First-principles data

- fcc Cu Σ9 (114)[1-10] symmetrical tilt grain boundary containing Al, 0.92 solute atoms/nm²: DFT (r2SCAN) (remark: this method missed its lab check; a lower structure may exist) min. E<sub>seg</sub>, E(most stable segregation site) − E(most stable site in bulk Cu) -0.09 eV